DFT results

According to r²SCAN, HgAs2O6 (space group P-31m) has a bulk modulus of 146 GPa.
According to r2SCAN+rVV10, In3Ga2Bi2 (space group C2/m) has a bulk modulus of 38 GPa.
According to r²SCAN, KCuNpS$_{3}$ (space group Cmcm) has a bulk modulus of 36 GPa.
According to r²SCAN, ordered ScGa$_{1.5}$Al$_{1.5}$ (space group Pmmm) has a bulk modulus of 90 GPa.
At the r2SCAN+rVV10 level, Y$_{4}$InTe$_{3}$ (space group Cmmm) shows a bulk modulus of 60 GPa.
According to r²SCAN, Ca$_{2}$Cu$_{3}$AgAs$_{4}$ (space group P-4m2) has a bulk modulus of 84 GPa.
At the r2SCAN+rVV10 level, Na3NpO4(OH)2·6H2O (space group C2/c) shows a bulk modulus of 36 GPa.
At the r²SCAN level, BiTi$_{2}$TaO$_{8}$ (space group C2/m) shows a bulk modulus of 102 GPa.
According to r²SCAN, Pd$_{7}$AgP$_{2}$ (space group I4/mmm) has a bulk modulus of 164 GPa.
At the r2SCAN+U+rVV10 level, CaMn$_{2}$I$_{6}$ (space group P-31m) shows a bulk modulus of 17 GPa.
According to r2SCAN+rVV10, MgIn$_{2}$S$_{4}$ (space group P-1) has a bulk modulus of 41 GPa.
At the r²SCAN level, Ni$_{15}$Al$_{4}$Sb (space group P4/mmm) shows a bulk modulus of 199 GPa.
According to r²SCAN, Ce4Rh4Si3 (space group C2/c) has a bulk modulus of 88 GPa.
At the r2SCAN+rVV10 level, BaSr2SnSe4 (space group Imma) shows a bulk modulus of 47 GPa.
According to r²SCAN, Mg$_{3}$Pd$_{2}$Au (space group P4/mmm) has a bulk modulus of 100 GPa.
At the r²SCAN level, La$_{2}$Ir$_{3}$Sn (space group R-3m) shows a bulk modulus of 147 GPa.
According to r²SCAN, Ti$_{3}$Ru$_{4}$Zn (space group R-3m) has a bulk modulus of 223 GPa.
According to r²SCAN, Ti$_{6}$AgBi (space group Amm2) has a bulk modulus of 106 GPa.
According to r2SCAN+rVV10, TlCuTiTe3 (space group P21/m) has a bulk modulus of 36 GPa.
According to r²SCAN, ZrPd7Sb2 (space group I4/mmm) has a bulk modulus of 146 GPa.
At the r2SCAN+rVV10 level, Cd(N$_{2}$H$_{5}$)$_{2}$(SO$_{4}$)$_{2}$ (space group P-1) shows a bulk modulus of 42 GPa.
According to r²SCAN, Mg2RhAu4 (space group I4/mmm) has a bulk modulus of 121 GPa.
At the r2SCAN+rVV10 level, Rb$_{4}$CdCl$_{6}$ (space group R-3c) shows a bulk modulus of 20 GPa.
At the r²SCAN level, MnRhPtZn (space group F-43m) shows a bulk modulus of 188 GPa.